DFT (r2SCAN) predicts that tetragonal Pd<sub>5</sub>MgLaP<sub>2</sub> (P4/mmm, tetragonal) has an average Bader charge of La of 1.66 e, an average Bader charge of Mg of 1.60 e, an average Bader charge of Pd of -0.47 e and an average Bader charge of P of -0.46 e.
r2SCAN+rVV10 gives triclinic C<sub>26</sub>H<sub>36</sub>NiO<sub>4</sub>P<sub>2</sub> (P-1, triclinic) an average Bader charge of Ni of 1.14 e, an average Bader charge of H of 0.04 e, an average Bader charge of C of -0.05 e, an average Bader charge of P of 1.80 e and an average Bader charge of O of -1.22 e.
DFT (r2SCAN) predicts that tetragonal AgNaC<sub>2</sub> (P4/mmm, tetragonal) has an elastic modulus c<sub>11</sub> of 44.3 GPa, an elastic modulus c<sub>12</sub> of 13.9 GPa, an elastic modulus c<sub>13</sub> of 4.2 GPa, an elastic modulus c<sub>33</sub> of 373 GPa, an elastic modulus c<sub>44</sub> of 3.3 GPa and an elastic modulus c<sub>66</sub> of 15.6 GPa.
r2SCAN+rVV10 predicts that monoclinic ZrCs<sub>2</sub>Cl<sub>8</sub> (C2/m, monoclinic) has a conduction-band effective mass of 1.40 m0.